First-principles data

Yb$_3$LuO$_4$Cl$_4$ (Pm)
functional: rev-vdW-DF2
mixing enthalpy with respect to R$\bar{3}$m YbOCl and R$\bar{3}$m LuOCl: -0.039 meV atom⁻¹

YbLuO$_2$Cl$_2$ (P2/m)
functional: B3LYP
remark: doubtful: it includes the strain energy of another functional's geometry
mixing enthalpy with respect to R$\bar{3}$m YbOCl and R$\bar{3}$m LuOCl: -0.089 meV atom⁻¹